We ran r²SCAN-L on BiSn3SbSe6 in P312 and found that its density of states within about 0.4 eV of the Fermi level is 0.122 states/eV per atom.